{"compound": "Tb2W2C3", "space_group": "C2/m", "method": "r²SCAN", "remark": "4f levels left out", "calculated band gap [eV]": 0.0}